N_Mo in Mo(100) (site depth 3.0 Å), N displaced from the lattice site after relaxation
functional: rev-vdW-DF2
height of N above the clean surface's top atoms: -4.33 Å
displacement of N from the lattice site: 1.30 Å
distance from N to the nearest Mo: 2.04 Å
Bader charge of N: -1.30 e
largest displacement of a host atom: 0.19 Å